DFT results

Q: What does HSE06 ΔSCF on r2SCAN+rVV10 geometries give for a C atom (in CHNO; bonded to O and N, and to O of the surface) of reacted HNCO (turned into CH2NO2 (with OH from the slab, on Si)) on (101)-oriented α-cristobalite SiO2 with a single-silanol surface concentration of 4.9 × 10¹⁴ cm⁻² (surface concentration Γ = 0.61 nm⁻²) (remark: its lab check passed, but had no case like this; other products may be lower)?
A: The core-level C 1s binding energy (from the vacuum level of the adsorbate-free surface, calibrated to one measured line) is 295.83 eV.